Computed values

According to r2SCAN, Y5Pd2Bi (I4/mcm) has an average volume per atom of 26.3 A^3/atom.
At the r2SCAN level, PtPb (P6/mmm) shows a mass density of 14.18 g/cm^3, a signed distance to the hull of all other phases (positive above) of 225 meV per atom, a crystal binding energy relative to isolated atoms of 4.33 eV/atom and a density of states at the Fermi level of 0.72 per eV per atom.